First-principles data

DFT (PBEsol) run on SrGeS₂ (Pm) finished: harmonic average of the effective mass of holes over crystal directions = 0.469 m_0, GH = 30.45 GPa, isotropic Young's modulus in the Voigt–Reuss–Hill (VRH) scheme = 75.67 GPa, Hill-averaged Poisson ratio = 0.242, longitudinal sound speed in the polycrystalline material = 4.648 km s⁻¹
DFT (r2SCAN) run on MoNb (Cmmm) finished: density = 9.398 g/cc, mean NN distance = 2.770 Å, lattice parameter a = 3.224 Å, cell length b = 4.595 Å, unit cell dimension c = 4.505 Å, shortest interatomic distance involving Mo = 2.770 Å
DFT (PBEsol) run on AlGa₆N₇ (I-4m2) finished: ΔHf = -0.70 eV atom⁻¹
hybrid DFT (HSE06) run on TaNbN2 (Pmc21) finished: calculated E_gap = 0.00 eV